Simulation summary

[HSEsol] lutetium silver magnesium sulfide LuAgMg₃S₅ (Cm, No. 8): magnetic moment per atom = 0.0 Bohr magnetons per atom
[r2SCAN] Mo₂LiBO₈ (P2, No. 3): magnetic moment per atom = 0.0 Bohr magnetons per atom
[r2SCAN] SrAlF₅ (strontium pentafluoroaluminate) (P2₁2₁2₁, No. 19): optical dielectric constant calculated with r2SCAN = 2.12
[r2SCAN+U] cesium thallium vanadium fluoride Cs₂TlVF₆ (Fm-3m, No. 225): formation enthalpy = -2.9 eV atom⁻¹
[HSE06] gold rhenium oxide AuReO₄ (I4₁/a, No. 88): calculated bandgap energy = 2.5 eV
[PBE] erbium copper silicide Er₂CuSi₃ (Fmmm, No. 69): formation enthalpy = -0.7 eV atom⁻¹
[r2SCAN] WNiBe intermetallic (Pnma, No. 62): modulus of elasticity in shear = 155 GPa, elastic modulus = 387 GPa
[r2SCAN] AgTaO₅Te (C2/m, No. 12): formation enthalpy = -1.8 eV atom⁻¹